Simulation summary

Formula & Functional & Breaking Hf-Cl bond distance at the TS [Å] & Magnitude of the imaginary frequency at the transition state in the rigid-slab approximation [1/cm] & net adsorbate charge at the transition state from Bader analysis [e] & ΔZPE‡ (forward) [eV] \\
\hline
reaction HfHCpCl2* → HfHCpCl* + Cl* on Hf/N-terminated HfN(100) & rev-vdW-DF2 & 3.42 & 51 & -0.98 & -0.02 \\